First-principles data

With r²SCAN, we obtain for Ge2Si (Cmcm) a total magnetic moment per atom of 0.00 Bohr magnetons per atom. Calculations on MnLaF6 (P-1) with HSE yield a total magnetic moment per atom of 0.00 Bohr magnetons per atom.